Calculated properties

ordered Hf0.5Zr0.5O2 [#7], Mg–W complex (MgHf–WHf), polar orthorhombic phase, Hf and Zr in alternate (001) planes, charge -2, spin 1, about C1 symmetry, nucleus: O with 1 W at 2.06 Å, 1 Hf at 2.13 Å and 1 Zr at 2.14 Å, 2.06 Å from the atom with the most spin; PBEsol on HSE06 geometries; isotropic ¹⁷O hyperfine coupling a: 2.97 MHz; axial ¹⁷O hyperfine coupling b (A∥ = a + 2b): 2.02 MHz; quadrupole coupling eQVzz/h of ¹⁷O: 2.42 MHz; net spin on the atom (in its Voronoi cell): 0.080 electrons
monoclinic ZrO2 [#14], Te incorporated on the O sublattice (TeO), charge +1, spin 1/2, on the O site with 3 Zr at a mean 2.09 Å, about C1 symmetry, nucleus: O with 3 Zr at 2.11 to 2.37 Å and 1 Te at 2.40 Å, 2.4 Å from the atom with the most spin; r2SCAN on HSE06 geometries (remark: this charge is never the stable one; in a test radical the isotropic part was over 25% off the all-electron value); isotropic ¹⁷O hyperfine coupling a: -64.0 MHz; axial ¹⁷O hyperfine coupling b (A∥ = a + 2b): -25.0 MHz
alpha-Al2O3 [#167], C–Ga complex (CO–GaAl), charge 0, spin 1, about C1 symmetry, nucleus: O with 4 Al at 1.86 to 1.99 Å, 2.73 Å from the atom with the most spin, mean of 2 alike; PBEsol on HSE06 geometries; isotropic ¹⁷O hyperfine coupling a: -11.1 MHz; axial ¹⁷O hyperfine coupling b (A∥ = a + 2b): -3.72 MHz; quadrupole coupling eQVzz/h of ¹⁷O: 2.10 MHz; net spin on the atom (in its Voronoi cell): 0.048 electrons
β-Ga2O3 [#12], Ag incorporated on the Ga sublattice (AgGa), charge 0, spin 1, on the Ga site with 6 O at a mean 2.00 Å, about Cs symmetry, nucleus: O with 3 Ga at 1.86 to 2.05 Å and 1 Ag at 2.18 Å, 2.18 Å from the atom with the most spin, mean of 2 alike; DD-PBE0 on HSE06 geometries; isotropic ¹⁷O hyperfine coupling a: -28.8 MHz; axial ¹⁷O hyperfine coupling b (A∥ = a + 2b): -13.1 MHz; quadrupole coupling eQVzz/h of ¹⁷O: -2.22 MHz; net spin on the atom (in its Voronoi cell): 0.147 electrons
Mg1 O1 [#225], S incorporated on the O sublattice (SO), charge +3, spin 1/2, about C1 symmetry, nucleus: O with 6 Mg at 2.09 to 2.18 Å, 3.14 Å from the atom with the most spin; HSE06 (remark: this charge is never the stable one); isotropic ¹⁷O hyperfine coupling a: -1.15 MHz; axial ¹⁷O hyperfine coupling b (A∥ = a + 2b): -3.12 MHz; quadrupole coupling eQVzz/h of ¹⁷O: 1.00 MHz; field-gradient asymmetry η: 0.76; net spin on the atom (in its Voronoi cell): 0.017 electrons; net p spin on the atom (in its PAW sphere): 0.015 electrons
anatase TiO2 [#141], F–Mg complex (FO–MgTi), charge 0, spin 1/2, about C2v symmetry, nucleus: O with 2 Ti at 2.07 Å and 1 Mg at 2.17 Å, with the most spin; PBEsol on HSE06 geometries (remark: this charge is never the stable one); isotropic ¹⁷O hyperfine coupling a: -26.6 MHz; axial ¹⁷O hyperfine coupling b (A∥ = a + 2b): -103 MHz; quadrupole coupling eQVzz/h of ¹⁷O: -11.1 MHz; net spin on the atom (in its Voronoi cell): 0.713 electrons
polar orthorhombic HfO2 [#29], Ta–H complex (Ta_Hf–H_i), charge -3, spin 1/2, about C1 symmetry, nucleus: O with 3 Hf at 2.04 to 2.61 Å and 1 Ta at 2.11 Å, 2.11 Å from the atom with the most spin; PBEsol on HSE06 geometries (remark: the electron may be partly the host's own); isotropic ¹⁷O hyperfine coupling a: 0.22 MHz; axial ¹⁷O hyperfine coupling b (A∥ = a + 2b): -4.71 MHz; net spin on the atom (in its Voronoi cell): 0.042 electrons
wurtzite ZnO, Mo incorporated on the Zn sublattice (MoZn), charge +3, spin 1/2, about Cs symmetry, nucleus: O with 1 Mo at 1.96 Å and 3 Zn at 2.09 to 2.13 Å, 1.96 Å from the atom with the most spin; PBEsol on HSE06 geometries; isotropic ¹⁷O hyperfine coupling a: 0.01 MHz; axial ¹⁷O hyperfine coupling b (A∥ = a + 2b): -9.38 MHz; quadrupole coupling eQVzz/h of ¹⁷O: 1.21 MHz; net spin on the atom (in its Voronoi cell): 0.063 electrons
tetragonal SrTiO3, Os incorporated on the Ti sublattice (OsTi), charge +2, spin 1, about C1 symmetry, nucleus: O with 2 Ti at 1.87 to 2.05 Å and 2 Sr at 2.69 to 2.70 Å, 4.29 Å from the atom with the most spin; r2SCAN on HSE06 geometries (remark: some of the distortion may be the host's own; in a test radical the isotropic part was over 25% off the all-electron value); isotropic ¹⁷O hyperfine coupling a: -1.01 MHz; axial ¹⁷O hyperfine coupling b (A∥ = a + 2b): -0.86 MHz
zircon (ZrSiO4), La–N complex (LaZr–NO), charge +1, spin 1/2, about C1 symmetry, nucleus: O with 1 Si at 1.61 Å, 1 Zr at 2.17 Å and 1 La at 2.29 Å, 4.84 Å from the atom with the most spin; DD-PBE0 on HSE06 geometries (remark: a lower, rearranged state exists); isotropic ¹⁷O hyperfine coupling a: -3.89 MHz; axial ¹⁷O hyperfine coupling b (A∥ = a + 2b): -0.97 MHz; quadrupole coupling eQVzz/h of ¹⁷O: -2.84 MHz; net spin on the atom (in its Voronoi cell): 0.005 electrons
α-quartz SiO2 [P3221], C on O's site next to interstitial K, charge 0, spin 1/2, about C1 symmetry, nucleus: O with 2 Si at 1.61 Å, 2.74 Å from the atom with the most spin; PBEsol on HSE06 geometries; isotropic ¹⁷O hyperfine coupling a: -5.87 MHz; axial ¹⁷O hyperfine coupling b (A∥ = a + 2b): -1.87 MHz; quadrupole coupling eQVzz/h of ¹⁷O: -4.92 MHz; net spin on the atom (in its Voronoi cell): 0.011 electrons
rutile SnO2, Au incorporated on the Sn sublattice (AuSn), charge -1, spin 1, about D2h symmetry, nucleus: O with 2 Sn at 2.02 Å and 1 Au at 2.13 Å, 2.13 Å from the atom with the most spin, mean of 2 alike; r2SCAN on HSE06 geometries (remark: the ground state is unsure; in a test radical the isotropic part was over 25% off the all-electron value); isotropic ¹⁷O hyperfine coupling a: -62.7 MHz; axial ¹⁷O hyperfine coupling b (A∥ = a + 2b): -10.3 MHz
bixbyite In2O3 [Ia-3], Al on In's site next to Mo on In's site, charge +1, spin 1, on the In site with 6 O at a mean 2.18 Å and the In site with 6 O at a mean 2.19 Å, about C1 symmetry, nucleus: O with 1 Mo at 2.01 Å, 1 Al at 2.15 Å and 2 In at 2.25 to 2.28 Å, 2.01 Å from the atom with the most spin; HSE06; isotropic ¹⁷O hyperfine coupling a: 1.24 MHz; axial ¹⁷O hyperfine coupling b (A∥ = a + 2b): -3.24 MHz; net spin on the atom (in its Voronoi cell): 0.039 electrons; net p spin on the atom (in its PAW sphere): 0.003 electrons
BN [F-43m], O on N's site next to a vacancy of N, charge +1, spin 1/2, about Cs symmetry, nucleus: O with 3 B at 1.54 to 1.55 Å, part of the defect, 2.27 Å from the atom with the most spin; HSE06 (remark: this charge is never the stable one); isotropic ¹⁷O hyperfine coupling a: -35.7 MHz; axial ¹⁷O hyperfine coupling b (A∥ = a + 2b): -4.92 MHz; quadrupole coupling eQVzz/h of ¹⁷O: 6.72 MHz; field-gradient asymmetry η: 0.02; net spin on the atom (in its Voronoi cell): 0.034 electrons; net s spin on the atom (in its PAW sphere): 0.004 electrons
C-type Y2O3, Hf–H complex (Hf_Y–H_i), charge -1, spin 1/2, on the Y site with 6 O at a mean 2.28 Å, about C1 symmetry, nucleus: O with 4 Y at 2.21 to 2.30 Å, 2.25 Å from the atom with the most spin; r2SCAN on HSE06 geometries (remark: in a test radical the isotropic part was over 25% off the all-electron value); isotropic ¹⁷O hyperfine coupling a: -16.7 MHz; axial ¹⁷O hyperfine coupling b (A∥ = a + 2b): -3.75 MHz
hexagonal La2O3, Si–vacancy complex (SiLa–VLa), charge -1, spin 1/2, about C1 symmetry, nucleus: O with 1 O at 2.40 Å and 4 La at 2.40 to 2.51 Å, 2.4 Å from the atom with the most spin; r2SCAN on HSE06 geometries (remark: this charge is never the stable one; in a test radical the isotropic part was over 25% off the all-electron value); isotropic ¹⁷O hyperfine coupling a: -55.1 MHz; axial ¹⁷O hyperfine coupling b (A∥ = a + 2b): -43.3 MHz